Calculated properties

Calculations on Na<sub>6</sub>OS<sub>2</sub> in #164 with r²SCAN yield a computed band gap of 2.45 eV.
With LDA, we obtain for AgCuTl<sub>2</sub>Se<sub>4</sub> in #121 a computed band gap of 0.00 eV.
With LDA, we obtain for Sc<sub>6</sub>As<sub>2</sub>PSe<sub>3</sub> in #12 (-1.2% [100] uniaxial strain) a computed band gap of 0.00 eV.
With HSE06, we obtain for HfSeH2 in Pmn21 (-1% uniaxial strain along [100]) a computed band gap of 0.67 eV.
With M06-2X, we obtain for AlB<sub>2</sub>N<sub>3</sub> in #156 (+1% [11-20] uniaxial strain) a computed band gap of 7.24 eV.
Calculations on TaRhSn in #216 with LDA yield a computed band gap of 1.06 eV.
With HSEsol, we obtain for Ti<sub>2</sub>HgIBr<sub>3</sub> in #8 a computed band gap of 0.58 eV.
Calculations on Ti4WRu3 in I4/mmm with r²SCAN-L yield a computed band gap of 0.00 eV.
With HSE06, we obtain for TaCrSiC<sub>3</sub> in #156 a computed band gap of 0.00 eV.
Calculations on Ca<sub>2</sub>Ag<sub>3</sub> in #164 with HISS yield a computed band gap of 0.00 eV.
With DD-RSH-CAM, we obtain for Ba<sub>4</sub>SiGeS<sub>4</sub>Se<sub>4</sub> in #6 (+1.5% [010] uniaxial strain) a computed band gap of 3.91 eV.
With evGW0@r²SCAN, we obtain for SrCaHf<sub>2</sub>O<sub>6</sub> in #44 a computed band gap of 6.30 eV.
Calculations on Ni<sub>2</sub>In<sub>3</sub> in #164 ((11-20)-plane biaxial strain: +1%) with r²SCAN+rVV10 yield a computed band gap of 0.00 eV.
With r²SCAN0, we obtain for SrZrP2O8 in C2/m a computed band gap of 7.08 eV.
With HSE06, we obtain for KRbNa<sub>2</sub>Se<sub>2</sub> in #99 a computed band gap of 2.94 eV.
With GW (G0W0 from HSE06), we obtain for Tl$_2$LaRbBr$_6$ in R3 a computed band gap of 6.10 eV.